At the r²SCAN+rVV10//rev-vdW-DF2 level, the reaction Ta(CH3)3Cl2(g) + 7 SiH4(g) → TaSi2(s) + 3 SiH3CH3(g) + 2 SiH3Cl(g) + 13/2 H2(g) (remark: this method missed its lab check, putting depositions too far uphill) shows an electronic reaction energy of -3.39 eV, a reaction free energy with each gas at 1 bar (200 °C) of -5.18 eV, a reaction free energy with each gas at 1 bar (300 °C) of -5.53 eV and a reaction free energy with each gas at 1 bar (400 °C) of -5.90 eV.
At the optB88-vdW//rev-vdW-DF2 level, the reaction Rh(acac)3(g) + 9 HCOOH(g) → Rh(s) + 24 CO(g) + 39/2 H2(g) (acac: acetylacetonate) (remark: this method missed its lab check, putting depositions too far uphill) shows an electronic reaction energy of 29.88 eV, a reaction free energy with each gas at 1 bar (200 °C) of 2.10 eV, a reaction free energy with each gas at 1 bar (300 °C) of -2.58 eV and a reaction free energy with each gas at 1 bar (400 °C) of -7.28 eV.
At the optB88-vdW//rev-vdW-DF2 level, Mo(CH2CHCH2)4(g) + 6 O2(g) → Mo(s) + 12 CO(g) + 10 H2(g) (remark: this method missed its lab check, putting depositions too far uphill) shows an electronic reaction energy of -10.28 eV, a reaction free energy with each gas at 1 bar (200 °C) of -23.01 eV, a reaction free energy with each gas at 1 bar (300 °C) of -25.17 eV and a reaction free energy with each gas at 1 bar (400 °C) of -27.34 eV.
According to RPBE//rev-vdW-DF2, the reaction Ir(EtCp)(cod)(g) + 15 HCOOH(g) → Ir(s) + 30 CO(g) + 51/2 H2(g) (cod: 1,5-cyclooctadiene) (remark: this method missed its lab check, putting depositions too far uphill) has an electronic reaction energy of 31.83 eV, a reaction free energy with each gas at 1 bar (200 °C) of -1.20 eV, a reaction free energy with each gas at 1 bar (300 °C) of -6.70 eV and a reaction free energy with each gas at 1 bar (400 °C) of -12.24 eV.
At the r²SCAN+rVV10//rev-vdW-DF2 level, the reaction Ru(C2H5)Cp(CO)2(g) + 7 (CH3)2NNH2(g) → Ru(s) + 7 CH3NCH2(g) + 7 HCN(g) + 2 CO(g) + 12 H2(g) (remark: this method missed its lab check, putting depositions too far uphill) shows an electronic reaction energy of 16.87 eV, a reaction free energy with each gas at 1 bar (200 °C) of -0.50 eV, a reaction free energy with each gas at 1 bar (300 °C) of -3.37 eV and a reaction free energy with each gas at 1 bar (400 °C) of -6.28 eV.